{"compound": "hexagonal Ba₆AgIn", "space_group": "P-6m2", "system": "at 0.5 GPa", "method": "DFT (PBEsol)", "electronic density of states near the Fermi level (within about 0.2 eV) [states/eV per atom]": 1.394}
{"compound": "rhombohedral CuCo₂Ni", "space_group": "R-3m", "method": "DFT (PBEsol)", "electronic density of states near the Fermi level (within about 0.2 eV) [states/eV per atom]": 1.025, "⟨v_F⟩ [10⁵ m/s]": 3.135, "near-E_F spin polarization [%]": -68.15, "largest local spin magnetic moment μ_spin [Bohr magnetons]": 1.693}
{"compound": "rhombohedral BiRuAl₂O₆", "space_group": "R3", "system": "at the lattice parameters of BiRuFe₂O₆", "method": "DFT (PBE)", "electronic density of states near the Fermi level (within about 0.2 eV) [states/eV per atom]": 0.474, "near-E_F spin polarization [%]": -99.09, "largest local spin magnetic moment μ_spin [Bohr magnetons]": 0.586}
{"compound": "cubic Sc₃TiN₄", "space_group": "Pm-3m", "system": "+3% [111] uniaxial strain", "method": "DFT (PBEsol)", "remark": "doubtful", "electronic density of states near the Fermi level (within about 0.2 eV) [states/eV per atom]": 0.164}
{"compound": "rhombohedral double perovskite Ba₂LaIrO₆", "method": "DFT (PBEsol)", "electronic density of states near the Fermi level (within about 0.2 eV) [states/eV per atom]": 0.366, "near-E_F spin polarization [%]": -91.71, "largest local spin magnetic moment μ_spin [Bohr magnetons]": 0.856}
{"compound": "hexagonal CuNi", "space_group": "P-6m2", "method": "LDA (VWN)", "remark": "doubtful", "electronic density of states near the Fermi level (within about 0.2 eV) [states/eV per atom]": 0.827}
{"compound": "monoclinic InGa₃N₂As₂", "space_group": "Pm", "system": "biaxially strained by +2.25% in the (001) plane, cell otherwise fixed", "method": "WC", "electronic density of states near the Fermi level (within about 0.2 eV) [states/eV per atom]": 0.111, "total energy per atom referenced to zero strain [meV/atom]": 11.98, "direction-averaged in-plane stress σ_ip (positive for tension) [GPa]": 4.567}
{"compound": "tetragonal RhO₂ (rhodium dioxide)", "space_group": "I4₁/amd", "method": "DFT-LDA", "electronic density of states near the Fermi level (within about 0.2 eV) [states/eV per atom]": 0.735}
{"compound": "cubic In₂O (indium suboxide)", "space_group": "Pn-3m", "method": "DFT (PBEsol)", "electronic density of states near the Fermi level (within about 0.2 eV) [states/eV per atom]": 0.513, "elastic stiffness coefficient c11 [GPa]": 75.46, "elastic stiffness coefficient c12 [GPa]": 47.90, "elastic stiffness coefficient c44 [GPa]": -8.54}
{"compound": "tetragonal Sr₃Hf₃In₂C₂", "space_group": "P-4m2", "method": "WC", "electronic density of states near the Fermi level (within about 0.2 eV) [states/eV per atom]": 0.349}
{"compound": "Ti4CrFe2Ni", "space_group": "R3m", "method": "r2SCAN meta-GGA", "electronic density of states near the Fermi level (within about 0.2 eV) [states/eV per atom]": 0.549}
{"compound": "TaPF", "space_group": "Cmmm", "method": "DFT-LDA", "electronic density of states near the Fermi level (within about 0.2 eV) [states/eV per atom]": 0.420}